{"formula": "orthorhombic Cd4PTe2Br", "sg": "Pmm2", "xc": "PBE", "shear modulus (Hill average) [GPa]": 9.31, "Young's modulus (Hill average) [GPa]": 24.97}
{"formula": "HfSiO4", "sg": "Cmmm", "xc": "GW (G₀W₀@PBE)", "calculated smallest direct gap [eV]": 3.765}